{"compound": "hydroxylated (0001) slab of wurtzite ZnO (bridging OH: 5.6 nm⁻²)", "system": "surface Zn atom (bonded to 4 O, and to F of the adsorbate; 1.2 Å below the adsorbate-free surface's top heavy atom) beside intact adsorbed BF3, areal coverage of 0.92 per square nanometer", "method": "r2SCAN ΔSCF on r2SCAN+rVV10 geometries", "remark": "its lab check passed, but had no case like this; the slab has an unscreened polarization field; the slab's own field lowers the top's lines by roughly 0.2 eV against the substrate's; a bond of the surface opens", "core-level Zn 2p3/2 binding-energy shift (relative to the substrate's own line) [eV]": 0.49, "initial-state part of the Zn 2p3/2 shift (relative to the substrate's own line) [eV]": 0.05}